[DFT (r2SCAN)] MgO₃Sn(112̄0) (R3c), against: InP: semilocal ionisation energy = 8.29 eV, semilocal electron affinity = 5.10 eV
[r2SCAN+rVV10] hexagonal perovskite Ba₅O₁₅Ta₄(0001), against: ZnO: semilocal ionisation energy = 5.16 eV, semilocal electron affinity = 1.58 eV
[r2SCAN+rVV10] AgCs₂F₁₂In₃(0001) (R3̄m), atoms: as cut: semilocal ionisation energy = 5.10 eV, semilocal electron affinity = 2.60 eV
[r2SCAN+rVV10] BeO₂Zn(100) (Pna2₁) (remark: about 0.5 eV more on a face of like energy): semilocal ionisation energy = 6.68 eV, semilocal electron affinity = 3.16 eV
[DFT (r2SCAN)] Ba2SeO5 (I4mm), (110) surface (remark: a learned potential puts a cut that couldn't be used 0.13 J/m² lower): semilocal ionisation energy = 3.79 eV, semilocal electron affinity = 1.04 eV
[r2SCAN+rVV10] CuGaHg₂S₄(102) (I4̄2m): semilocal ionisation energy = 5.42 eV, semilocal electron affinity = 5.16 eV
[r2SCAN+rVV10] GaO₃Si(001) (P4₃2₁2): semilocal ionisation energy = 6.02 eV, semilocal electron affinity = 2.34 eV
[r2SCAN+rVV10] CCdN₂(011̄2) (R3̄m), atoms: as cut: semilocal ionisation energy = 5.13 eV, semilocal electron affinity = 2.36 eV
[DFT (r2SCAN)] Cd4Ta2O9 (P-3c1), (10-12) surface: semilocal ionisation energy = 6.60 eV, semilocal electron affinity = 3.77 eV
[r2SCAN+rVV10] corundum-type In₂S₃(0001), atoms: as cut, against: CdTe: semilocal ionisation energy = 5.04 eV, semilocal electron affinity = 3.96 eV
[r2SCAN+rVV10] AlAsO₃(0001) (R3̄): semilocal ionisation energy = 6.01 eV, semilocal electron affinity = 1.79 eV
[r2SCAN+rVV10] CdBeS2 (I-42d), (110) surface: semilocal ionisation energy = 6.38 eV, semilocal electron affinity = 3.31 eV